DFT results

Formula, Space group, System, Method, Remark, Total spin moment per cell [Bohr magnetons], Highest spin magnetic moment among all atomic sites [Bohr magnetons]
Zr₄V₂C₃N₃, #156, "Ni_V (next to 3 C and 3 N), 1 in 6", hybrid DFT (HSE06), "doubtful: a missing or small moment may come from starting with too little spin, or none", 0.040, 0.026
Cs₂RbGaF₆, #225, "Se_F, 1 in 18", r2SCAN+D4, -, 1, 0.608
Ag₃PO₄, #2, "Co_Ag (4-fold site), 1 in 12", r2SCAN+rVV10, "doubtful: the moment doesn't fit the electron count, so bands are partly filled on this k-mesh", 2.583, 2.385
HP3-SiS₂, -, "Ga_Si, 1 in 8", DFT (LDA), "doubtful: the moment doesn't fit the electron count, so bands are partly filled on this k-mesh", 0.662, 0.046
β-SeO₂, #26, "Ag_Se (site 2 of 2), 1 in 8", PBEsol0, doubtful, 0.500, 0.276
CmPt2, Fd-3m, "neutral Pt vacancy, 24-atom cell", DFT-PBEsol, -, 55.6, 6.702
HfTiBr6, P-31m, "Se substituting for Br, 5.56% Se", HSEsol, -, 3, 1.505
beta-FeSi₂, -, "Nb_Fe (site 2 of 2), 1 in 16", DFT-PBEsol, -, 0.998, 0.317
In8Te4Se3S, P3m1, "Sb substituting for Te (site 1 of 4), 1 in 12", r2SCAN+D3(BJ)-ATM, doubtful, 0.333, 0.047
RbC₂O₂, #2, "N_C, 1 in 12", DFT (r2SCAN), -, 1, 0.251
Ba₂AuO₂Br, #166, "Te_Br, 1 in 4", DFT-PBEsol, -, 1, 0.300
double perovskite Sr₂CoNbO₆, #225, "As_O, 1 in 24", r2SCAN+rVV10, -, 13, 2.877
FrRb₂Au₃Bi₂, #166, "Ge_Bi, 1 in 8", hybrid DFT (HSE06), -, 1, 0.193
InAlS3, P63/mmc, "neutral In vacancy, 30-atom cell", DFT (LDA), doubtful, 0.000, 0.000
Rb₃FeO₃, #12, "Sn_Fe, 1 in 6", r2SCAN+rVV10, -, 4, 3.689
cubic double perovskite Cs₂KInCl₆, -, "Hg_In, 1 in 4", r2SCAN+rVV10, -, 1, 0.157